Computed values

When the Si-for-C substitution in the near-interface region of SiO2 on polar-oriented 4H-SiC (3.0 Å into 4H-SiC from interface 2 (C face, (000-1), 4H-SiC/SiO2), site bonded to 4 Si) is calculated with hybrid DFT (HSE06) (remark: one site in one model; one charge is only metastable; includes a wider rearrangement of the stack; this method missed its lab check), the position of the +2/+1 charge transition level relative to the valence-band maximum of 4H-SiC is -0.11 eV, the +2/+1 defect level measured down from the conduction-band bottom of 4H-SiC is 3.24 eV, the (+2/+1) charge transition level above the a-SiO2 VBM is 2.29 eV and the EC − Et (+2/+1, a-SiO2) is 5.18 eV.